DFT results

Task: estimate the harmonic transition-state theory on optB88-vdW//rev-vdW-DF2 result for N loss from TaNF* to give TaF* and N* on N-terminated ε-TaN(10-11) (remark: the same calculation in rev-vdW-DF2 missed its lab check on barriers; the saddle has no imaginary mode on a rigid slab).
Answer: log10(k1/s⁻¹), forward step, T = 200 °C -0.8, log10(k1/s⁻¹), forward step, T = 300 °C 1.6, log10(k1/s⁻¹), forward step, T = 400 °C 3.3 and log10 of the reverse reaction rate per site in s⁻¹ at unit coverages and 300 °C 8.9

Task: estimate the r2SCAN+rVV10 result for a 5-atom Pd cluster on the hydroxylated α-Al2O3(0001) surface (bridging OH density 15.3 nm⁻²) (lowest form found, unreacted with the surface) (remark: this method missed its lab check; may include a change of the surface itself).
Answer: detachment energy of one atom to an isolated adatom 1.43 eV

Task: estimate the r2SCAN+rVV10 result for the reaction 1/2 N2(g) → N(surface) on N adsorbed on clean Mo(110), coverage 3.6 nm⁻² (0.84 nm² cell) (remark: this method missed its lab check).
Answer: cumulative average reaction energy up to this coverage, starting from zero -2.06 eV and mean reaction energy between 1.2 nm⁻² and this coverage -2.15 eV

Q: What does r²SCAN give for the intrinsic stacking fault (ISF) on (111) in AlAs (F-43m) (with 10×10²⁰ free electrons per cm³) (remark: not checked against measurements)?
A: The planar fault energy is 53.9 mJ/m².

Q: What does LAK on r2SCAN geometries give for an In atom (neighbours O at 2.06, 2.14 and 2.17 Å; H at 1.78 and 2.20 Å; nearest metal In at 3.35 Å; 1.78 Å from the defect) at an O vacancy holding two H (charge 0; as two H on metals; the missing O was bonded to 4 In; nearest metals In at 2.0 Å, In at 2.1 Å, In at 2.9 Å, In at 3.2 Å and In at 3.6 Å) in amorphous In2O3 (remark: such values missed their lab check, which had only other elements; a learned potential made the glass; the structure isn't a minimum in HSE06)?
A: The ¹¹⁵In C_Q is 207 MHz and the asymmetry parameter η of the electric field gradient tensor is 0.68.

Task: estimate the ωB97M-V//r2SCAN+rVV10 result for the reaction Mo(MeCp)(CO)2(NO) → Mo(MeCp)(CO)(NO)* + CO (Mo(MeCp)(CO)2(NO) = dicarbonyl(methylcyclopentadienyl)(nitrosyl)molybdenum) on a-Si3N4 with 4.3 NH2/nm² and 4.3 NH/nm² (1.16 nm² cell) (remark: not checked against measurements; its edge-sharing tetrahedra may be unusually reactive; one patch of a glass that a learned potential made; the slab has a lower form).
Answer: reaction energy to the adsorbed products, relative to the separated reactants -0.43 eV, ΔE_rxn (separated reactants → separated products) -0.22 eV and E_des of the gaseous product 0.20 eV

Q: What does r²SCAN give for S on O's site next to interstitial H in monoclinic HfO2 (P21/c) (charge -1, at a 3-fold site of O, C1 symmetry, local vibrational mode: the 3rd highest of 3)?
A: The KE(defect H)/KE(mode) is 0.89 and the squared amplitude of the normalised mass-weighted eigenvector on one O atom at a distance of 2.28 Å from the defect H is 0.06.

Q: What does LC-ωPBE give for a Si DB backed by three Si atoms near the Si(001)/HfO2 interface (0.7 Å into the Si from interface 2, the lower (001) face of Si against HfO2, total charge 0, reaction: Si• + NH3 → Si-NH2 + H) (remark: one path at one site in one model; the released atom ends up bonded, not free; more than one step, with one saddle converged; not checked against measurements)?
A: The forward energy barrier is 1.07 eV and the reverse reaction barrier is 1.13 eV.

Q: What does HSE06 on r2SCAN geometries give for an O atom (bonded to 3 In at 2.07 to 2.19 Å) in a-InGaZnO (In:Ga:Zn = 2:1:1) (defect-free, quenched sample 5) (remark: such values missed their lab check; a learned potential made the glass)?
A: The ¹⁷O quadrupolar coupling constant C_Q is 5.25 MHz.

Task: estimate the r2SCAN+rVV10 result for a surface Ir atom (bonded to 9 Ir, and to Al of the adsorbate; level with the adsorbate-free surface's top heavy atom) beside intact adsorbed AlMe2(OiPr) on clean Ir(111) (coverage 0.98 per nm²) (remark: partly dissociated, with a bond stretched by over 18%).
Answer: smallest bonded Ir–Ir distance 2.65 Å, largest bond length d(Ir–Ir) 2.82 Å and Ir(surface)-Al(adsorbate) bond distance 2.47 Å

Q: What does PBEsol ΔSCF on r2SCAN+rVV10 geometries give for a C atom (in C2H6Al; bonded to 3 H and Al; one of 2 alike) of reacted AlMe3 (split into C2H6Al (on Ge) and CH3 (on Ge)) on pristine p(2×2)-reconstructed Ge(100) with buckled dimers (coverage 0.78 per nm²) (remark: not checked against measurements; other products may be lower)?
A: The C 1s CLS (reference: C bonded to 3 H and Al in TMAl gas) is -1.09 eV.

Q: What does HSE06 + transition-state theory with a kT/h prefactor give for a near-interfacial O vacancy in the am-Al2O3/ZnO(11-20) heterostructure (2.3 Å into the ZnO from interface 1, total charge +1, reaction: H in the O vacancy → the vacancy + H on a nearby anion) (remark: one path at one site in one model; not checked against measurements)?
A: The lg(kf/s⁻¹), ZPE-corrected, at 125 °C is -6.9 and the lg(kf/s⁻¹), ZPE-corrected, at 400 °C is 1.4.